Simulation summary

tetragonal Al2Mg9Sr(110) surface in I4_1/amd, No. 141, terminated by a half layer of SrMg over 2 Mg
functional: r²SCAN
tensile surface stress averaged over directions: 0.7 N/m

YIrAl in Pnma, (001) surface, ending in Y over Ir
functional: r²SCAN
tensile surface stress averaged over directions: 1.2 N/m

cubic AlMn4Zr(100) surface in F-43m, No. 216, terminated by a half layer of Al over 2 Mn
functional: r²SCAN
tensile surface stress averaged over directions: -0.6 N/m

PrCuPb in P63/mmc, (10-10) surface, ending in half a plane of Pr over CuPb
functional: r²SCAN
tensile surface stress averaged over directions: 0.0 N/m

Cu2CdSiSeS3 in Cm, (010) surface, ending in Cu over S
functional: r²SCAN
tensile surface stress averaged over directions: 0.0 N/m

HgCdTeS in R3m, (11-20) surface, ending in HgCdTeS over HgCdTeS
functional: r2SCAN+rVV10
tensile surface stress averaged over directions: 0.5 N/m

Ni2AuSn4 in R-3m, (0001) surface, ending in Sn over Ni
functional: r²SCAN
tensile surface stress averaged over directions: 1.4 N/m

tetragonal SnGa4Sb2Se(001) surface in I-42m, No. 121, terminated by a half layer of Sb over 2 Ga
functional: r2SCAN+rVV10
tensile surface stress averaged over directions: 0.8 N/m

tetragonal Co2TbB2(101) surface in I4/mmm, No. 139, terminated by B over Co
functional: r²SCAN
tensile surface stress averaged over directions: 1.1 N/m

orthorhombic PdBaS2(110) surface in Cmcm, No. 63, terminated by Ba over S
functional: r2SCAN+rVV10
tensile surface stress averaged over directions: 0.6 N/m

monoclinic Zr8C2N3(110) surface in C2/m, No. 12, terminated by 2 Zr over CN
functional: r²SCAN
tensile surface stress averaged over directions: 2.3 N/m

C15 Pt2Ho(100) surface, terminated by a half layer of Ho over 2 Pt
functional: r²SCAN
tensile surface stress averaged over directions: 1.5 N/m

tetragonal MnTa5(110) surface in P4/mmm, No. 123, terminated by MnTa5 over MnTa5
functional: r²SCAN
tensile surface stress averaged over directions: 3.5 N/m

tetragonal GaFe4(121) surface in I4/m, No. 87, terminated by GaFe4 over GaFe4
functional: r²SCAN
tensile surface stress averaged over directions: 1.8 N/m

cubic Ga2Ti6O(111) surface in Fm-3m, No. 225, terminated by a half layer of O over Ti3Ga
functional: r²SCAN
tensile surface stress averaged over directions: 1.1 N/m

monoclinic Ga3Pd7(510) surface in C2/m, No. 12, terminated by Pd over Pd and Pd3Ga3
functional: r²SCAN
tensile surface stress averaged over directions: 2.1 N/m